Cu$_2$Al$_2$TeS$_3$ (C2) by derived from a search for surface states (r²SCAN) (remark: may differ on a face or cut of like energy) => fraction of the bulk semilocal band gap retained at the surface 100 %
LiBaAs (P$\bar{6}$m2) by HSE06 with spin-orbit coupling => HSE06 direct–fundamental gap difference including SOC 0.00 eV, E$_g$(HSE06) − E$_g$(HSE06+SOC) 0.02 eV
Li$_2$MnN$_2$ (Ibam), (110) surface by r²SCAN => surface energy per unit area 0.84 J m⁻²
barium pernitride (C2/c) by r²SCAN+rVV10 => bulk modulus 60 GPa
In$_2$HfF$_6$ (P$\bar{3}$m1), (0001) surface, against: water by band alignment in G0W0 (on r²SCAN's bands) => G0W0 driving force for photocatalytic hydrogen evolution at pH 7 1.36 eV, hole driving force for water oxidation (G0W0, pH 7) 0.22 eV, limiting overpotential available for photocatalytic splitting of neutral water from G_0W_0 band edges 0.22 eV
Y$_4$CoGa$_{12}$ (Im$\bar{3}$m) by r²SCAN => E$_{form}$ -0.57 eV per atom
BaSiN$_2$ (Cmce), (010) surface by band alignment in G0W0 (on r²SCAN's bands) => ionisation potential of the most stable crystal face from one-shot GW 2.71 eV, electron affinity χ of the lowest-energy surface from G_0W_0 -1.91 eV
PbPt$_2$O$_4$ (P$\bar{1}$) by r²SCAN => shear modulus G 57 GPa, E 146 GPa